CuAl₂ [I4/mcm], Li solute, rich limits from the elemental reference phases or the onset of spontaneous vacancy formation, neglecting secondary compound phases by optB86b-vdW on r²SCAN geometries (remark: the same calculation in r2SCAN missed its lab check; this route is in doubt) → Cu-rich equilibrium activation enthalpy of diffusion via V_Al, with its most stable site as the zero of energy 1.59 eV, equilibrium Ea for Al-vacancy-assisted diffusion from the ground-state site, Al-rich 1.83 eV
Al₃Sc [Pm3̄m], Fe solute, rich limits from the elemental reference phases or the onset of spontaneous vacancy formation, neglecting secondary compound phases by RPBE on r²SCAN geometries (remark: the same calculation in r2SCAN missed its lab check) → equilibrium Ea for Al-vacancy-assisted diffusion from the ground-state site, Al-rich 2.80 eV, Sc-rich equilibrium activation enthalpy of diffusion via V_Al, with its most stable site as the zero of energy 2.21 eV
TiAl₃ [I4/mmm], Hf solute, rich limits from the elemental reference phases or the onset of spontaneous vacancy formation, neglecting secondary compound phases by RPBE on r²SCAN geometries (remark: the same calculation in r2SCAN missed its lab check; this route is in doubt) → Ti-rich equilibrium activation enthalpy of diffusion via V_Al, with its most stable site as the zero of energy 2.73 eV, equilibrium Ea for Al-vacancy-assisted diffusion from the ground-state site, Al-rich 5.19 eV
NiAl [Pm3̄m], W solute, rich limits from the elemental reference phases or the onset of spontaneous vacancy formation, neglecting secondary compound phases by optB86b-vdW on r²SCAN geometries (remark: the same calculation in r2SCAN missed its lab check) → Ni-rich equilibrium activation enthalpy of diffusion via V_Al, with its most stable site as the zero of energy 2.98 eV, equilibrium Ea for Al-vacancy-assisted diffusion from the ground-state site, Al-rich 4.61 eV